Q: What does r²SCAN give for NiP (space group Pbca)?
A: The magnetization M is 0.00 μB per atom.

Task: estimate the r2SCAN+U result for Rb<sub>2</sub>LiVO<sub>4</sub> (space group F-43m).
Answer: magnetization M 0.00 μB per atom

Task: estimate the r²SCAN result for Ir<sub>3</sub>Te<sub>8</sub> (space group R-3).
Answer: magnetization M 0.00 μB per atom

Q: What does r2SCAN+U give for Li<sub>3</sub>Mg<sub>5</sub>Ti<sub>14</sub>Si<sub>2</sub>O<sub>32</sub> (space group P1)?
A: The magnetization M is 0.02 μB per atom.

Q: What does r²SCAN give for Ti<sub>5</sub>Pt<sub>2</sub>B<sub>8</sub> (space group P-3m1)?
A: The magnetization M is 0.00 μB per atom.

Task: estimate the r2SCAN+rVV10 result for Ta3Nb (space group Fm-3m).
Answer: magnetization M 0.00 μB per atom

Task: estimate the r²SCAN result for Ni<sub>21</sub>In<sub>14</sub>Sn<sub>5</sub>Sb<sub>2</sub> (space group P6/mmm) (remark: the magnetic order is undecided).
Answer: magnetization M 0.03 μB per atom

Q: What does r²SCAN give for NaZr<sub>6</sub>C<sub>3</sub>O<sub>6</sub> (space group P-31m)?
A: The magnetization M is 0.00 μB per atom.

Q: What does r²SCAN give for Mo<sub>2</sub>Al<sub>3</sub>Si (space group P3<sub>1</sub>12)?
A: The magnetization M is 0.00 μB per atom.

Q: What does r²SCAN give for ZrTa2O7 (space group Cm)?
A: The magnetization M is 0.00 μB per atom.

Q: What does r²SCAN give for NbIrSi (space group F-43m)?
A: The magnetization M is 0.00 μB per atom.

Task: estimate the r2SCAN0 result for Ca<sub>7</sub>GeTe<sub>8</sub>F<sub>48</sub> (space group R3m).
Answer: magnetization M 0.00 μB per atom